DFT results

formula; space group; system; functional; r2SCAN+U energy of the highest occupied 4f state [eV]; position of the lowest unoccupied 4f level (r2SCAN+U) [eV]
Ga3Pm2Ru; P63/mmc, #194; U: 5, valence: 3; r2SCAN+U, with Pm³⁺ and U = 5 eV; -6.3; 1.5